DFT results

- NiPtZr2 in P2_1/m: r2SCAN meta-GGA reflectivity at 450 nm 50 %, reflectivity at 550 nm 52 %, reflectivity at 633 nm 53 %, reflectivity at 650 nm 53 %
- Cs2HfBrCl5 in I4mm: r2SCAN+rVV10 formation energy from the elements -2.33 eV atom⁻¹
- FNiSb in Pmn2_1: r2SCAN meta-GGA mean net atomic charge of Ni from Bader analysis 0.70 e, mean net atomic charge of Sb from Bader analysis 0.07 e, mean net atomic charge of F from Bader analysis -0.77 e
- Ca2As3 in P2/c: r2SCAN meta-GGA electron effective mass in a direction tilted 6 degrees from the perpendicular to the ab plane 0.17 m0, effective electron mass at 6° to the a direction 0.51 m0, conduction-band effective mass along b 1.8 m0